Compound, Space group, System, Functional, Remark, Result, observed
fluorite-type CoSi2, Fm-3m, "Pd substituting for Si, 1 in 32", r2SCAN+rVV10, -, average DOS within approximately ±0.4 eV of the Fermi level 0.372 states/eV per atom, -
ZrRuSb (110) surface, "F-43m, no. 216", 15.5 Å thick film, LDA, -, average DOS within approximately ±0.2 eV of the Fermi level 1.124 states/eV per atom, -
scandium arsenide, -, "(001)-oriented film, approximately 14 Å thick, with Ti on the outermost Sc sites", N12-SX, doubtful, work function Φ 3.81 eV, -
SrCuNiP2, "I-4m2, no. 119", -, PBEsol, -, average DOS within approximately ±0.2 eV of the Fermi level 0.296 states/eV per atom; G_VRH 73.41 GPa; Young's modulus E in the Hill approximation 179.1 GPa; elastic stiffness c11 210.4 GPa; elastic stiffness c12 54.27 GPa; elastic stiffness c13 66.38 GPa, -
Cs2Hg3Se4, "C2/m, no. 12", "neutral Se on the Hg site (next to 2 Se), 36-atom simulation cell", PBEsol, -, mean outward relaxation of the nearest neighbours around the defect -0.274 angstrom; largest atomic shift in the host crystal 0.421 angstrom, -
cotunnite-type manganese(II) fluoride (001) surface, -, 10.3 Å thick film, LDA, not the ground state, largest single-site spin moment (m_max) 4.454 Bohr magnetons, -
Mg5VO6, C2/m, "(010) surface, 13.4 Å film", HSEsol, doubtful, magnetic moment 0.22 μB per atom, -
Sc3S2 (11-20) surface, "R-3m, no. 166", 5.3 Å thick film, r²SCAN, -, work function Φ 2.99 eV, -
Nb3Pd2, "I4/mmm, no. 139", "neutral O in an interstitial position, 25-atom cell, Pd-rich growth conditions", r²SCAN, -, formation energy E_f -3.33 eV, -
tungsten tetrachloride, "C2/m, no. 12", "neutral Cl vacancy (site 2 of 3), 40-atom simulation cell", MS-B86bl, -, calculated largest E_g near the Fermi energy 0.254 eV; calculated energy separation between the highest filled and lowest empty states 0.000 eV, -
Mo4AlGeC2, "P-6m2, no. 187", "substitutional Sb impurity at the Ge site, on 1 of 4 sublattice sites", PBEsol, -, energy of substitution 0.90 eV, -
CdHg4STe4, Imm2, "(100) surface, 6.8 Å film", PBEsol, -, ionization energy 5.06 eV, -
Ca2YAg (110) surface, "P4mm, no. 99", 7.7 Å thick film, optB88-vdW, -, work function Φ 2.89 eV, -
CaMg2Cu2, -, "(010)-oriented film, thickness ≈ 9 Å, indices referred to the ordered cell, In substituted for the outermost Mg", r²SCAN, -, work function Φ 3.78 eV, -
Sc3InGaN5, "Imm2, no. 44", -, HSE06, -, calculated minimum direct band gap 2.233 eV, -
Nb3Cr (110) surface, "Fm-3m, no. 225", 9.0 Å thick film, r²SCAN, -, surface energy γ 2.32 J/m^2, -
calcium tungstate, "I4_1/a, no. 88", -, M05-2X, -, calculated largest E_g near the Fermi energy 9.238 eV; calculated energy separation between the highest filled and lowest empty states 9.238 eV, -
CdI2-type hafnium diselenide, -, "substitutional Pt impurity at the Hf site, on 1 of 9 sublattice sites", rVV10, -, calculated largest E_g near the Fermi energy 0.519 eV; calculated energy separation between the highest filled and lowest empty states 0.519 eV, undoped HfSe2 (P-3m1): band gap 1.1 eV
InNbO3, -, "neutral Nb vacancy in a sheet, 30-atom simulation cell", r²SCAN, -, calculated largest E_g near the Fermi energy 1.440 eV; calculated energy separation between the highest filled and lowest empty states 1.440 eV, -
CaMg4La5, P4/mmm, "(110) surface, 8.3 Å film", HISS, -, work function Φ 3.13 eV, -
CaMnF6, P312, -, HSEsol, -, calculated largest E_g near the Fermi energy 5.554 eV; calculated energy separation between the highest filled and lowest empty states 5.554 eV; largest single-site spin moment (m_max) 2.626 Bohr magnetons, -
MgCdZn2O4, Amm2, -, mBJ, -, calculated largest E_g near the Fermi energy 2.462 eV; calculated energy separation between the highest filled and lowest empty states 2.462 eV, -
Pt3Ni4 (010) surface, "Immm, no. 71", 5.4 Å thick film, r²SCAN, -, surface energy γ 2.31 J/m^2, -
CuSn4 (101) surface, "P4/nbm, no. 125", 4.3 Å thick film, PBEsol, -, work function Φ 4.36 eV, -
NbW3S8, R-3m, -, PET-OMat-S (machine-learned potential), doubtful: it includes the strain energy of another functional's geometry, excess enthalpy over a mechanical mixture of R-3m NbS2 and R-3m WS2 -3.253 meV atom⁻¹, -
Mg2HgZn2Se5, R3m, "(11-20) surface, 6.2 Å film", HSE03, -, electron affinity 3.68 eV, -
Zr2Co2Al (010) surface, "Immm, no. 71", 15.6 Å thick film, PBEsol, -, average DOS within approximately ±0.2 eV of the Fermi level 0.871 states/eV per atom, -
CaCuSn (100) surface, "P4/nmm, no. 129", 4.4 Å thick film, SOGGA, doubtful, average DOS within approximately ±0.2 eV of the Fermi level 0.589 states/eV per atom, -
Co2ZnSi, P4/mmm, "(110) surface, 3.8 Å film", PBEsol+DMFT, -, largest paramagnetic-state d-shell local moment at long times 0.414 Bohr magnetons; max. d-shell μ_inst 1.390 Bohr magnetons; mass enhancement m*/m 1.721, -
CaPd4In2 (101) surface, "I4/mcm, no. 140", 11.6 Å thick film, HISS, doubtful: it includes the strain energy of another functional's geometry, surface energy γ 1.13 J/m^2, -
HfNiSi2, P4/nmm, "(100) surface, 7.3 Å film", r2SCAN+rVV10, -, work function Φ 4.38 eV, -
RbKCuAs, "P2_1/m, no. 11", "substitutional Ba impurity at the Rb site, on 1 of 8 sublattice sites", HSE06, -, calculated largest E_g near the Fermi energy 1.689 eV; calculated energy separation between the highest filled and lowest empty states 0.000 eV, -